First-principles data

[r2SCAN+SOC] VNb2TaC4 (P4/mmm), Hf substituting for Nb, 1 in 8 (remark: doubtful: the cells may differ in a second way, such as a distortion that only some of them made, so their differences needn't come from the stated change): average DOS within approximately ±0.4 eV of the Fermi level = 0.422 states/eV per atom
[DFT-r2SCAN] Cu2HfS3 (P21/m), (100) face, 6.0 Å slab: electron affinity = 4.08 eV
[DFT-HSE06] silver (Ag) (Fm-3m), Nb at a substitutional site, substitution level 1/27 (remark: doubtful): substitution energy = 2.53 eV
[EV93] Zr3Ti2Zn (P4/mmm), (110) face, 8.6 Å slab: average DOS within approximately ±0.2 eV of the Fermi level = 1.504 states/eV per atom
[DFT-PBEsol] Ca3Lu4O9 (R3), neutral Lu vacancy (site 1 of 4), 32-atom cell, from the pure elements: defect formation energy = 11.73 eV
[DFT (LDA)] CaSn2O3 (Pnma), sheet, 1 ML: cleavage energy = 0.32 J/m^2
[r2SCAN+rVV10] ZrMoS2Te2 (Cm), sheet, 1 ML: average DOS within approximately ±0.2 eV of the Fermi level = 0.740 states/eV per atom
[rev-vdW-DF2] silver tetracyanoborate (AgBC4N4) (P-43m), Mo replacing Ag, substitution level 1/4: computed width of the largest electronic gap close to EF = 1.526 eV, computed energy separation between the highest filled and lowest empty states = 0.000 eV
[optB88-vdW] Cd3Zn3S4Te2 (P3m1), Sb replacing Te (site 2 of 2), substitution level 1/8 (remark: doubtful: the moment doesn't fit the electron count, so bands are partly filled on this k-mesh): net spin magnetization integrated over the cell = 0.556 Bohr magnetons, maximum local spin moment = 0.117 Bohr magnetons
[DFT-r2SCAN] Pd4AgAu2 (C2/c): mean Au–neighbor distance (12 nearest neighbors) = 2.832 angstrom, mean Ag–neighbor distance (12 nearest neighbors) = 2.830 angstrom
[DFT-HSE06] Sc7NiCl12 (R-3) (remark: doubtful): computed width of the largest electronic gap close to EF = 1.095 eV
[DFT-r2SCAN] WTiSiC3 (P3m1): average DOS within approximately ±0.4 eV of the Fermi level = 0.343 states/eV per atom
[DD-r2SCANH] Mg3Sc2SiO8 (Cm), neutral Mg vacancy (site 2 of 3), 28 atoms/cell: computed energy separation between the highest filled and lowest empty states = 3.231 eV, net spin magnetization integrated over the cell = 2 Bohr magnetons, maximum local spin moment = 0.836 Bohr magnetons
[DFT-PBEsol] Hf2SnS2Se4 (P3m1), As replacing Se (site 2 of 4), substitution level 1/16 (remark: doubtful: the moment doesn't fit the electron count, so bands are partly filled on this k-mesh): net spin magnetization integrated over the cell = 0.510 Bohr magnetons, maximum local spin moment = 0.172 Bohr magnetons
[r2SCAN+SOC] Ti4AuC2As (P-6m2): average DOS within approximately ±0.4 eV of the Fermi level = 0.602 states/eV per atom
[DFT-r2SCAN] CaZnAs (C2/m), (010) face, 6.3 Å slab: surface energy σ = 0.70 J/m^2